First-principles data

C (space group Fd-3m), Au on C's site, charge 0, spin 3/2, about Td symmetry, nucleus: C with 4 C at 1.49 to 1.56 Å, 2.59 Å from the atom with the most spin, mean of 12 alike; PBEsol on HSE06 geometries; ¹³C isotropic hyperfine parameter a_iso: -2.21 MHz; dipolar part of the ¹³C hyperfine interaction, (A∥ − A_iso)/2: 0.62 MHz; net unpaired spin inside the atomic Voronoi polyhedron: 0.017 electrons
3C-carborundum (space group F4̄3m), complex of antisite C on the Si sublattice and a substitutional N impurity at the C site, 3C polytype, charge 0, spin 1/2, about C3v symmetry, nucleus: C with 4 Si at 1.87 to 1.89 Å, 3.55 Å from the atom with the most spin, mean of 3 alike; PBEsol on HSE06 geometries; ¹³C isotropic hyperfine parameter a_iso: 15.3 MHz; dipolar part of the ¹³C hyperfine interaction, (A∥ − A_iso)/2: 0.13 MHz; net unpaired spin inside the atomic Voronoi polyhedron: 0.002 electrons